{"formula": "Li4Fe4As3Bi", "sg": "P4mm, #99", "case": "no spin", "xc": "LAK", "average DOS within approximately ±0.4 eV of the Fermi level [states/eV per atom]": 0.575}
{"formula": "W6SrO18", "sg": "P6/mmm, #191", "xc": "LDA", "average DOS within approximately ±0.4 eV of the Fermi level [states/eV per atom]": 0.174}
{"formula": "NbHfN2", "sg": "C2, #5", "xc": "SCAN", "average DOS within approximately ±0.4 eV of the Fermi level [states/eV per atom]": 0.315}
{"formula": "SnGa2Co6Mn3", "sg": "P-3m1, #164", "case": "on the lattice of Mn3Co6Ga2Ge", "xc": "PBEsol", "average DOS within approximately ±0.4 eV of the Fermi level [states/eV per atom]": 0.514, "largest local spin magnetic moment μ_spin [μ_B]": 2.780}
{"formula": "SnTe2", "sg": "Fd-3m", "xc": "r2SCAN", "average DOS within approximately ±0.4 eV of the Fermi level [states/eV per atom]": 0.571}
{"formula": "orthorhombic dicobalt phosphide", "xc": "LDA", "remark": "doubtful", "average DOS within approximately ±0.4 eV of the Fermi level [states/eV per atom]": 0.907}
{"formula": "CoAgCaAs2", "sg": "I-4m2, #119", "xc": "optB88-vdW", "average DOS within approximately ±0.4 eV of the Fermi level [states/eV per atom]": 0.725, "largest local spin magnetic moment μ_spin [μ_B]": 1.155}
{"formula": "Nb3MoO8", "sg": "Cmmm", "case": "-1% biaxial strain in the (100) plane", "xc": "WC", "average DOS within approximately ±0.4 eV of the Fermi level [states/eV per atom]": 0.414, "spin polarization around the Fermi energy [%]": -5.97, "largest local spin magnetic moment μ_spin [μ_B]": 1.442}